{"formula": "amorphous oxide with a metal composition of In:Ga:Zn = 2:1:3", "case": "O atom (bonded to 4 Zn at 1.94 to 2.17 Å), quenched structure 7, no defects", "xc": "r²SCAN", "remark": "such values missed their lab check; a learned potential made the glass", "¹⁷O NMR quadrupolar coupling parameter C_Q [MHz]": 3.46, "EFG tensor asymmetry": 0.44}
{"formula": "a-In-Ga-O (cation ratio In:Ga = 1:1)", "case": "O atom (bonded to 1 In and 2 Ga; 2.57 Å from the defect) at an O vacancy holding one H (charge -1; as H on metal; the missing O was bonded to 2 In and 2 Ga; nearest metals Ga at 1.9 Å, In at 2.1 Å, In at 2.2 Å, Ga at 2.3 Å and Ga at 3.6 Å)", "xc": "HSE06 on r²SCAN geometries", "remark": "such values missed their lab check; a learned potential made the glass; metals trap two of the electrons, and in HSE06 such forms are almost never as stable as charge +1", "¹⁷O NMR quadrupolar coupling parameter C_Q [MHz]": 6.32}